Computed values

When gaseous Pt(OH)(Me-amd)⁻ (doublet, rearranged, anion of: (N,N'-dimethylacetamidinato)(hydroxo)platinum) is calculated with ωB97X-D3(BJ), the platinum–oxygen distance is 1.949 Å and the d_min(Pt–N) is 1.969 Å.
When the product complex of the gas-phase ligand exchange Pt(acac)2 + Al(CH3)2Cl → Pt(acac)Cl + Al(acac)(CH3)2 (singlet; acac: acetylacetonate) is calculated with ωB97X-D3(BJ), the platinum–oxygen distance for the bond that the reaction cleaves is 3.52 Å, the bond order (Mayer) of the Pt–O bond broken on going from reactants to products is 0.03, the aluminum–chlorine distance for the bond that the reaction cleaves is 3.56 Å, the bond order (Mayer) of the Al–Cl bond broken on going from reactants to products is 0.06, the Pt–Cl distance (bond formed in the reaction) is 2.27 Å and the Mayer bond order of the new Pt–Cl bond made by the reaction is 0.86.